compound  symmetry  theory  formation energy [eV per atom]
monoclinic BaSb2P  C2/m, no. 12  r2SCAN+rVV10  -0.64